DFT results

Ru grain-boundary diffusion in fcc Ir along the Σ5 (310)[001] symmetric tilt boundary by RPBE (remark: the same calculation in r2SCAN missed its lab check) -> relative stability of substitutional Ru (energy above the lowest-energy Ru state there) 0.00 eV, ΔE_int for Ru (interstitial or interstitialcy, relative to the most stable Ru state there) 1.51 eV